Calculations on crystalline Al(acac)3 (crystal of discrete molecules packed in P21/c, 12 f.u. in the primitive cell) with rev-vdW-DF2 (remark: this method missed its lab check on differences between like compounds; this functional's sublimation energies depend on the pseudopotentials) yield an electronic sublimation energy (no vibrational corrections) of 141.2 kJ mol⁻¹, a sublimation enthalpy at 298 K from the static energy with a −2RT correction of 136.2 kJ mol⁻¹, a negative of the intermolecular lattice energy of 150.3 kJ mol⁻¹ and a molecular relaxation energy (gas-phase minimum minus isolated molecule at its crystal geometry) of -9.1 kJ mol⁻¹.